1. La4AsPTe2 in No. 25: HSE06 hybrid DFT cell volume per atom 31.1 Å3/atom
2. MgYPd2 in No. 123: r2SCAN meta-GGA unit cell dimension a 3.383 Å, unit cell dimension c 6.530 Å
3. MgSnBi2 in No. 122: PET-MAD-S 1.6+D3(BJ) (machine-learned potential) VRH shear modulus G 12.78 GPa, Hill Young's modulus EH 34.21 GPa, elastic stiffness constant C11 44.61 GPa, elastic stiffness constant C12 30.96 GPa, elastic stiffness constant C13 29.53 GPa, elastic stiffness constant C33 47.72 GPa
4. Au2CuSn3 in No. 63: DFT (PBEsol) calculated band-gap energy 0.00 eV
5. TaRhNiCu in No. 119, (100) surface plane, 7.6 Å thick layer: HSE12s calculated band-gap energy 0.00 eV
6. Ti4C3Bi in No. 194, arsenic at the bismuth position, dopant: As, 12.5%: r2SCAN meta-GGA unit cell dimension a 3.165 Å, unit cell dimension c 23.52 Å, ⟨d⟩ from the doped site to its 12 NNs 3.034 Å, change in average atomic volume -1.187 %
7. Nb2Pd in No. 69, (100) surface plane, 7.2 Å thick layer: vdW-DF2 E_vac − EF 3.77 eV
8. Al5NP3As in Imm2, (010) surface, 5.7 Å film: HSE06 hybrid DFT E_vac − E_CBM 5.00 eV